1. 4H-silicon carbide, O_i-Vac_Si complex, 4H polytype, charge -1, spin 1/2, on the hexagonal site of Si, about Cs symmetry, nucleus: C with 3 Si at 1.79 Å, 3.45 Å from the atom with the most spin: HSE06 hybrid DFT ¹³C hyperfine tensor eigenvalue with the smallest absolute value 27.9 MHz, A(¹³C) principal value (second largest in magnitude) 28.2 MHz, A(¹³C) principal value (largest in magnitude) 47.3 MHz, part of the ¹³C hyperfine constant a_iso due to core-electron spin polarization -6.68 MHz
2. cubic C (carbon) (space group Fd-3m), H_i-C_i complex, charge 0, spin 1/2, about Cs symmetry, nucleus: C with 4 C at 1.50 to 1.56 Å, 2.21 Å from the atom with the most spin, mean of 2 alike: HSE06 hybrid DFT ¹³C hyperfine tensor eigenvalue with the smallest absolute value 36.1 MHz, A(¹³C) principal value (second largest in magnitude) 36.9 MHz, A(¹³C) principal value (largest in magnitude) 47.4 MHz, part of the ¹³C hyperfine constant a_iso due to core-electron spin polarization -2.47 MHz